DFT results

Calculations on the etch step (*Si)GeI3 + H2O(g) → *SiH + GeI3(OH)(g) (H2O breaking the last Ge-Si back bond) on Si(111) with a monolayer of H (one on each outermost Si atom) (A_cell = 1.15 nm²) with r2SCAN+rVV10 yield a Δμ per cell along the outward normal (final minus initial surface, any gaseous product removed) of 0.32 e Å.